[hybrid DFT (HSE06)] ZrO2 in P42/nmc, Si on O's site (remark: this charge state isn't settled): nearest-neighbor Si-O distance (charge state +6) = 1.72 Å, magnitude of the Si displacement from its lattice site for defect charge +6 = 2.51 Å, nearest-neighbor Si-O distance (charge state +4) = 1.68 Å, magnitude of the Si displacement from its lattice site for defect charge +4 = 1.83 Å, nearest-neighbor Si-Zr distance (charge state -2) = 2.44 Å, magnitude of the Si displacement from its lattice site for defect charge -2 = 0.56 Å
[DD-RSH-CAM] Dy2O3 in Ia-3, Si on Dy's site, on the 24d site with 6 O neighbours at a mean 2.28 Å (remark: this charge state isn't settled): nearest-neighbor Si-O distance (charge state -3) = 1.76 Å, magnitude of the Si displacement from its lattice site for defect charge -3 = 0.93 Å